Calculated properties

r²SCAN+D3(BJ) predicts that a Bi_Te center (site 2 of 6) in CsSiTe3 (space group No. 9) (sublattice concentration 1/24) has a net spin moment of the cell of 1 μB and a largest spin moment on one atom of 0.304 μB.
r²SCAN gives a C_O center (site 1 of 4) in Sr3Sn2O7 (space group No. 63) (sublattice concentration 1/14) a net spin moment of the cell of 2 μB and a largest spin moment on one atom of 1.251 μB.
r²SCAN+rVV10 predicts that Sn substituting for Ti in Ti2Cl3I3 (space group Amm2) (1 in 8) (remark: doubtful: the cells may differ in a second way, such as a distortion that only some of them made, so their differences needn't come from the stated change) has a net spin moment of the cell of 6 μB and a largest spin moment on one atom of 1.012 μB.
r²SCAN predicts that Sc substituting for W in triclinic CuWO4 (space group P-1) (1 in 4) (remark: not the ground state; doubtful: two programs disagree under PBEsol) has a net spin moment of the cell of 3.003 μB.
r²SCAN gives a Zn_Ga center in V2Ni9Ga (space group No. 123) (sublattice concentration 1/4) (remark: doubtful) a net spin moment of the cell of 2.505 μB.
GGA-PBEsol gives a V_F^{0} center in KNaTiF6 (space group No. 149) (27-site supercell) a net spin moment of the cell of 1 μB and a largest spin moment on one atom of 0.408 μB.
r²SCAN predicts that As substituting for O (4-fold site) in orthorhombic CaZrO3 (space group Pnma) (1 in 24) has a net spin moment of the cell of 1 μB and a largest spin moment on one atom of 0.354 μB.
rMS-RPBEl gives a N_O center (site 3 of 4) in zinc(II) oxide (space group No. 160) (with 25% nitrogen) (remark: doubtful) a net spin moment of the cell of 0.316 μB and a largest spin moment on one atom of 0.184 μB.
PBEsol+SOC gives a Pt_Ni center in monoclinic nickel(II) tungstate (sublattice concentration 1/4) (remark: doubtful: the moment doesn't fit the electron count, so bands are partly filled on this k-mesh) a net spin moment of the cell of 4.361 μB, a largest spin moment on one atom of 1.359 μB and a largest orbital moment on one atom, in size of 0.143 μB.
r²SCAN gives a V_As^{0} center (8-fold site) in KBe4As3 (space group No. 123) (32-site supercell) (remark: doubtful) a net spin moment of the cell of 1 μB.
r²SCAN+D3(BJ) gives a V_Ti^{0} center in a sheet of Hf2TiS6 (36-site supercell) (remark: doubtful: the moment doesn't fit the electron count, so bands are partly filled on this k-mesh) a net spin moment of the cell of 3 μB and a largest spin moment on one atom of 0.382 μB.
r²SCAN+D3(BJ)-ATM predicts that a Cd_Al center (site 2 of 2) in InAl2N3 (space group No. 146) (sublattice concentration 1/8) (remark: doubtful: the moment doesn't fit the electron count, so bands are partly filled on this k-mesh) has a net spin moment of the cell of 0.750 μB and a largest spin moment on one atom of 0.207 μB.
r²SCAN predicts that a Se_V center in scheelite-type scandium vanadate (sublattice concentration 1/8) has a net spin moment of the cell of 1 μB and a largest spin moment on one atom of 0.750 μB.
GGA-PBEsol predicts that a Si_Al center in CePd2Al3 (space group No. 191) (with 11.1% silicon) (remark: doubtful) has a net spin moment of the cell of 1.112 μB.
r²SCAN predicts that an Ag_Hg center (site 2 of 2) in MgHgZnS3 (space group No. 156) (sublattice concentration 1/6) (remark: doubtful: the moment doesn't fit the electron count, so bands are partly filled on this k-mesh) has a net spin moment of the cell of 0.555 μB and a largest spin moment on one atom of 0.089 μB.
PBEsol+SOC gives a N_O center (site 1 of 2) in LiGaMn2O6 (space group No. 146) (with 16.7% nitrogen) a net spin moment of the cell of 4.998 μB, a largest spin moment on one atom of 2.636 μB and a largest orbital moment on one atom, in size of 0.015 μB.